Calculated properties

Compound  Symmetry  Theory  Atomic volume [Å³ per atom]
Mn2NCl  P3m1, trigonal  GGA-PBE  13.3